[r2SCAN] rhombohedral CaBi2Te4 in R-3m, no. 166: formation energy = -0.72 eV/atom
[HSE06, with r²SCAN's spin-orbit correction] orthorhombic PbBiO2I in Cmcm, no. 63: calculated absorber energy bandgap (E_g) in the photodiode = 2.50 eV